First-principles data

Task: estimate the r²SCAN with a full core hole result for an O atom (neighbours Ga at 1.87 Å (which has 4 O), Ga at 2.02 Å (5 O), In at 2.27 Å (6 O), In at 2.45 Å (6 O)) in amorphous InGaZnO4 (defect-free, quenched sample 4, 1 eV broadening, energy scale calibrated to ZnO's measured peak) (remark: not checked against measurements; a learned potential made the glass).
Answer: X-ray absorption cross-section σ at O K-edge peak 1 of 2 1.23 Mb and O K-edge XAS peak cross-section (peak 2 of 2) 0.76 Mb

Q: What does LAK with a full core hole on r²SCAN geometries give for an O atom (neighbours Ga at 1.84 Å (which has 4 O), Ga at 1.85 Å (4 O), Zn at 1.99 Å (4 O)) in amorphous 1:2:1 indium-gallium-zinc oxide (defect-free, quenched sample 1, 1 eV broadening, energy scale calibrated to ZnO's measured peak) (remark: not checked against measurements; a learned potential made the glass)?
A: The X-ray absorption cross-section σ at O K-edge peak 1 of 4 is 1.21 Mb, the O K-edge XAS peak cross-section (peak 2 of 4) is 1.12 Mb, the O K-edge NEXAFS cross section at the 3rd of 4 maxima is 0.34 Mb and the O K-edge NEXAFS peak height (absolute cross section, 4th of 4 peaks) is 0.38 Mb.

Task: estimate the r²SCAN with a full core hole result for an O atom (neighbours Ga at 1.82 Å (which has 4 O), Zn at 1.95 Å (4 O), In at 2.16 Å (5 O)) in amorphous 1:1:4 indium-gallium-zinc oxide (defect-free, quenched sample 3, 1 eV broadening, energy scale calibrated to ZnO's measured peak) (remark: not checked against measurements; a learned potential made the glass).
Answer: X-ray absorption cross-section σ at O K-edge peak 1 of 4 0.78 Mb, O K-edge XAS peak cross-section (peak 2 of 4) 1.15 Mb, O K-edge NEXAFS cross section at the 3rd of 4 maxima 0.47 Mb and O K-edge NEXAFS peak height (absolute cross section, 4th of 4 peaks) 0.39 Mb

Q: What does r²SCAN with half a core hole give for an O atom (neighbours Ga at 1.86 Å (which has 5 O), Zn at 1.94 Å (4 O), Ga at 2.00 Å (5 O), Zn at 2.08 Å (4 O)) in amorphous In-Ga-Zn oxide (In:Ga:Zn = 3:1:2) (defect-free, quenched sample 2, 1 eV broadening, energy scale calibrated to ZnO's measured peak) (remark: not checked against measurements; a learned potential made the glass)?
A: The X-ray absorption cross-section σ at O K-edge peak 1 of 3 is 1.20 Mb, the O K-edge XAS peak cross-section (peak 2 of 3) is 0.90 Mb and the O K-edge NEXAFS cross section at the 3rd of 3 maxima is 0.56 Mb.

Task: estimate the r²SCAN with a full core hole result for an O atom (neighbours Zn at 1.87 Å (which has 4 O), Zn at 1.87 Å (4 O), Zn at 1.93 Å (4 O)) in amorphous 5:1:6 indium-gallium-zinc oxide (defect-free, quenched sample 3, 1 eV broadening, energy scale calibrated to ZnO's measured peak) (remark: not checked against measurements; a learned potential made the glass).
Answer: X-ray absorption cross-section σ at O K-edge peak 1 of 3 0.94 Mb, O K-edge XAS peak cross-section (peak 2 of 3) 0.50 Mb and O K-edge NEXAFS cross section at the 3rd of 3 maxima 0.46 Mb